| compound | symmetry | method | remark | result |
|---|---|---|---|---|
| Ge1 Mg1 O6 Te1 | P312, trigonal | r2SCAN | doubtful | reciprocal of the direction-averaged inverse hole effective mass 2.979 m0 |
| Sb2 Sr1 Ta1 | R-3m, rhombohedral | MACE-MPA-0 (machine-learned potential) | - | G<sub>Hill</sub> 28.31 GPa; Young's modulus E in the Hill approximation 72.45 GPa; elastic stiffness coefficient c<sub>11</sub> 85.93 GPa; elastic stiffness coefficient c<sub>12</sub> 20.86 GPa; elastic stiffness coefficient c<sub>13</sub> 50.76 GPa; elastic stiffness coefficient c<sub>33</sub> 90.62 GPa |